DFT results

AgTaP2O6(P2O7) (P212121), interstitial H | derived from the study of a defect (r2SCAN, against HSE06's band edges), and from the study of self-trapping (r2SCAN, with the carrier's self-interaction removed) | energy change on substituting a proton for a hole -0.20 eV
Ca5Ga6O14 (No. 36) | derived from the study of a defect (r2SCAN, against HSE06's band edges), and from the study of self-trapping (r2SCAN, with the carrier's self-interaction removed) | energy change on substituting a proton for a hole -1.41 eV
Li2MoO4 (R-3) | derived from the study of a defect (r2SCAN, against HSE06's band edges), and from the study of self-trapping (r2SCAN, with the carrier's self-interaction removed) | energy change on substituting a proton for a hole -1.61 eV
InO6Y3 (No. 148) | derived from the study of a defect (r2SCAN, against HSE06's band edges), and from the study of self-trapping (r2SCAN, with the carrier's self-interaction removed) | energy change on substituting a proton for a hole -1.31 eV
Ba2O8Si3 (No. 4) | derived from the study of a defect (r2SCAN, against HSE06's band edges), and from the study of self-trapping (r2SCAN, with the carrier's self-interaction removed) | energy change on substituting a proton for a hole -1.02 eV
y-O7Si2Y2 | derived from the study of a defect (r2SCAN, against HSE06's band edges), and from the study of self-trapping (r2SCAN, with the carrier's self-interaction removed) | energy change on substituting a proton for a hole -1.08 eV
Cs2LiAsO4 (Cmc21), interstitial H | derived from the study of a defect (r2SCAN, against HSE06's band edges), and from the study of self-trapping (r2SCAN, with the carrier's self-interaction removed) | energy change on substituting a proton for a hole -0.85 eV
B2O6Sr3 (No. 167), hydrogen interstitial | derived from the study of a defect (r2SCAN, against HSE06's band edges), and from the study of self-trapping (r2SCAN, with the carrier's self-interaction removed) | energy change on substituting a proton for a hole -0.54 eV
K2O3Zn2 (No. 14), hydrogen interstitial | derived from the study of a defect (r2SCAN, against HSE06's band edges), and from the study of self-trapping (r2SCAN, with the carrier's self-interaction removed) | energy change on substituting a proton for a hole -0.97 eV
Al4O7Sn (No. 31), hydrogen interstitial | derived from the study of a defect (r2SCAN, against HSE06's band edges), and from the study of self-trapping (r2SCAN, with the carrier's self-interaction removed) | energy change on substituting a proton for a hole -0.64 eV
α-SrSiO3 (C2/c) | derived from the study of a defect (r2SCAN, against HSE06's band edges), and from the study of self-trapping (r2SCAN, with the carrier's self-interaction removed) | energy change on substituting a proton for a hole -1.19 eV
orthorhombic CaTiO3 (Pnma) | derived from the study of a defect (r2SCAN, against HSE06's band edges), and from the study of self-trapping (r2SCAN, with the carrier's self-interaction removed) | energy change on substituting a proton for a hole -1.28 eV
BaSb2O6 (P-31m), interstitial H | derived from the study of a defect (r2SCAN, against HSE06's band edges), and from the study of self-trapping (r2SCAN, with the carrier's self-interaction removed) | energy change on substituting a proton for a hole -1.34 eV
B-type Dy2O3 | derived from the study of a defect (r2SCAN, against HSE06's band edges), and from the study of self-trapping (r2SCAN, with the carrier's self-interaction removed) | energy change on substituting a proton for a hole -1.06 eV